{"compound": "ZrTi3N4", "space_group": "C2/m, no. 12", "system": "(010) in-plane biaxial strain of +2%", "method": "GFN1-xTB (tight binding)", "strain energy [meV/atom]": 10.33, "mean in-plane stress σ∥ (positive = tensile) [GPa]": 8.385}
{"compound": "GaAlN2", "space_group": "P3m1, no. 156", "system": "+3% [0001] uniaxial strain, lateral dimensions fixed", "method": "CHGNet 0.3.0 (machine-learned potential)", "strain energy [meV/atom]": 9.386, "stress along the uniaxial loading direction (positive for tension) [GPa]": 8.499}
{"compound": "Y2SiGeO7", "space_group": "Cm, no. 8", "system": "uniaxial strain ε = -3% along [010]", "method": "DFT (PBEsol)", "strain energy [meV/atom]": 3.487, "stress along the uniaxial loading direction (positive for tension) [GPa]": -2.556}
{"compound": "zinc-blende BeS", "space_group": "F-43m", "system": "-0.75% uniaxial strain along [001]", "method": "DFT (PBEsol)", "strain energy [meV/atom]": 0.308, "stress along the uniaxial loading direction (positive for tension) [GPa]": -0.901}
{"compound": "BaSrTi2O6", "space_group": "Cm, no. 8", "system": "+3% [100]/[010] shear strain", "method": "PET-OMat-S (machine-learned potential)", "strain energy [meV/atom]": 0.336, "stress in shear [GPa]": 0.313}
{"compound": "Rh2NiCu", "space_group": "Cm, no. 8", "system": "+1.5% [100] uniaxial strain, lateral dimensions fixed", "method": "PET-OMat-S (machine-learned potential)", "strain energy [meV/atom]": 2.538, "stress along the uniaxial loading direction (positive for tension) [GPa]": 4.131}
{"compound": "InGaAl2P4", "space_group": "R3m, no. 160", "system": "(0001) in-plane biaxial strain of -3%", "method": "DFT (PBEsol)", "strain energy [meV/atom]": 21.86, "mean in-plane stress σ∥ (positive = tensile) [GPa]": -5.623}
{"compound": "Sc5In2N7", "space_group": "Immm, no. 71", "system": "uniaxial strain ε = -1.6% along [100]", "method": "DFT (PBEsol)", "strain energy [meV/atom]": 3.586, "stress along the uniaxial loading direction (positive for tension) [GPa]": -6.058}
{"compound": "rock-salt ScN", "system": "(001) in-plane biaxial strain of -1.5%", "method": "PET-MAD-S 1.6 (machine-learned potential)", "strain energy [meV/atom]": 8.183, "mean in-plane stress σ∥ (positive = tensile) [GPa]": -8.022}
{"compound": "CdZnTe2", "space_group": "R3m, no. 160", "system": "+2.4% [1-100]/[0001] shear strain", "method": "DFT (PBEsol)", "strain energy [meV/atom]": 0.873, "stress in shear [GPa]": 0.372}
{"compound": "WMo3S6Se2", "space_group": "P3m1", "system": "+1% biaxial strain in the (0001) plane", "method": "PBE+D3(BJ)", "strain energy [meV/atom]": 2.691, "mean in-plane stress σ∥ (positive = tensile) [GPa]": 2.604}
{"compound": "BiO2", "space_group": "P42/mnm", "system": "+1.2% uniaxial strain along [001]", "method": "PET-OMat-S (machine-learned potential)", "strain energy [meV/atom]": 1.066, "stress along the uniaxial loading direction (positive for tension) [GPa]": 1.794}